Simulation summary

With r²SCAN, we obtain for AsClHg₃S₄ [P6₃mc] an electron occupation of the 5d subshell per mercury atom of 9.9, a VBM-referenced center of mass of the occupied Hg 5d partial DOS of -6.17 eV, an electron occupation of the 4s subshell per arsenic atom of 1.8, a VBM-referenced center of mass of the occupied As 4s partial DOS of -10.17 eV, an electron occupation of the 4p subshell per arsenic atom of 2.7 and an electron occupation of the 3p subshell per sulfur atom of 4.7.
With r²SCAN, we obtain for Ir₂MgW [P4/mmm] an electron occupation of the 5d subshell per tungsten atom of 4.9, a mean energy of the filled tungsten 5d states measured from the Fermi level of -3.40 eV, an electron occupation of the 5d subshell per iridium atom of 8.1 and a mean energy of the filled iridium 5d states measured from the Fermi level of -3.08 eV.
With r²SCAN, we obtain for Al₂CY₆ [Fm3̄m] an electron occupation of the 4d subshell per yttrium atom of 2.0, a mean energy of the filled yttrium 4d states measured from the Fermi level of -1.75 eV, an electron occupation of the 3p subshell per aluminum atom of 2.6, a mean energy of the filled aluminum 3p states measured from the Fermi level of -1.61 eV, an electron occupation of the 2p subshell per carbon atom of 3.3 and a mean energy of the filled carbon 2p states measured from the Fermi level of -2.87 eV.
With r²SCAN, we obtain for Ge₂InPt₂ [C2/m] an electron occupation of the 5d subshell per platinum atom of 9.0, a mean energy of the filled platinum 5d states measured from the Fermi level of -4.10 eV, an electron occupation of the 5s subshell per indium atom of 1.3, a mean energy of the filled indium 5s states measured from the Fermi level of -5.30 eV, an electron occupation of the 5p subshell per indium atom of 1.7 and a mean energy of the filled indium 5p states measured from the Fermi level of -4.56 eV.
With r²SCAN, we obtain for Hf₂InZn₂ [P4/mbm] an electron occupation of the 5p subshell per indium atom of 3.0 and a mean energy of the filled indium 5p states measured from the Fermi level of -3.25 eV.
With r2SCAN+rVV10, we obtain for K₆SeTe₂ [Immm] an electron occupation of the 3p subshell per potassium atom of 6.0, a VBM-referenced center of mass of the occupied K 3p partial DOS of -13.37 eV, an electron occupation of the 5s subshell per tellurium atom of 1.8, a VBM-referenced center of mass of the occupied Te 5s partial DOS of -8.68 eV, an electron occupation of the 5p subshell per tellurium atom of 5.4 and a VBM-referenced center of mass of the occupied Te 5p partial DOS of -0.24 eV.
Calculations on CuRh₃Sn₄Sr₂ [P4̄m2] with r²SCAN yield an electron occupation of the 4d subshell per rhodium atom of 8.6, a mean energy of the filled rhodium 4d states measured from the Fermi level of -2.25 eV, an electron occupation of the 3d subshell per copper atom of 9.8, a mean energy of the filled copper 3d states measured from the Fermi level of -3.20 eV, an electron occupation of the 5s subshell per tin atom of 1.5 and a mean energy of the filled tin 5s states measured from the Fermi level of -7.72 eV.
With r²SCAN, we obtain for Ir3Zn [I4/mmm] an electron occupation of the 5d subshell per iridium atom of 8.0, a mean energy of the filled iridium 5d states measured from the Fermi level of -3.34 eV, an electron occupation of the 3d subshell per zinc atom of 9.9 and a mean energy of the filled zinc 3d states measured from the Fermi level of -7.36 eV.
With r2SCAN+rVV10, we obtain for BaBr₄KLi [P2₁/m] an electron occupation of the 3p subshell per potassium atom of 6.0, a VBM-referenced center of mass of the occupied K 3p partial DOS of -12.13 eV, an electron occupation of the 5p subshell per barium atom of 6.0, a VBM-referenced center of mass of the occupied Ba 5p partial DOS of -11.47 eV, an electron occupation of the 4p subshell per bromine atom of 5.8 and a VBM-referenced center of mass of the occupied Br 4p partial DOS of -1.28 eV.
With r²SCAN, we obtain for La4Al2O9 [P21/c] an electron occupation of the 2p subshell per oxygen atom of 4.9 and a VBM-referenced center of mass of the occupied O 2p partial DOS of -1.37 eV.
Calculations on FeIr₆Mo [P4/mmm] with r²SCAN yield an electron occupation of the 4d subshell per molybdenum atom of 5.1, a mean energy of the filled molybdenum 4d states measured from the Fermi level of -3.78 eV, an electron occupation of the 3d subshell per iron atom of 6.4, a mean energy of the filled iron 3d states measured from the Fermi level of -3.70 eV, an electron occupation of the 5d subshell per iridium atom of 7.9 and a mean energy of the filled iridium 5d states measured from the Fermi level of -3.60 eV.
With r2SCAN+rVV10, we obtain for Ba₆Br₃IRh₂ [C2/m] an electron occupation of the 4p subshell per bromine atom of 5.8 and a mean energy of the filled bromine 4p states measured from the Fermi level of -5.66 eV.
With r²SCAN, we obtain for Ga₃IrLa₃ [C2/m] an electron occupation of the 4s subshell per gallium atom of 1.1, a mean energy of the filled gallium 4s states measured from the Fermi level of -6.15 eV, an electron occupation of the 4p subshell per gallium atom of 2.1 and a mean energy of the filled gallium 4p states measured from the Fermi level of -1.93 eV.
Calculations on C₁₇H₁₀Br₂F₂N₆ [P2₁/m] with r2SCAN+rVV10 yield an electron occupation of the 2p subshell per carbon atom of 2.7, a VBM-referenced center of mass of the occupied C 2p partial DOS of -5.31 eV, an electron occupation of the 1s subshell per hydrogen atom of 0.7, a VBM-referenced center of mass of the occupied H 1s partial DOS of -6.45 eV, an electron occupation of the 2p subshell per nitrogen atom of 3.0 and a VBM-referenced center of mass of the occupied N 2p partial DOS of -5.13 eV.
Calculations on La2Pt6GaB [I4mm] with r²SCAN yield an electron occupation of the 5d subshell per lanthanum atom of 2.0, a mean energy of the filled lanthanum 5d states measured from the Fermi level of -3.56 eV, an electron occupation of the 4f subshell per lanthanum atom of 0.2, a mean energy of the filled lanthanum 4f states measured from the Fermi level of -2.56 eV, an electron occupation of the 5d subshell per platinum atom of 8.9 and a mean energy of the filled platinum 5d states measured from the Fermi level of -3.56 eV.
Calculations on FeInRh₄Zn₂ [P4/mmm] with r²SCAN yield an electron occupation of the 3d subshell per iron atom of 6.4, a mean energy of the filled iron 3d states measured from the Fermi level of -3.68 eV, an electron occupation of the 4d subshell per rhodium atom of 8.6, a mean energy of the filled rhodium 4d states measured from the Fermi level of -2.22 eV, an electron occupation of the 3d subshell per zinc atom of 10 and a mean energy of the filled zinc 3d states measured from the Fermi level of -6.90 eV.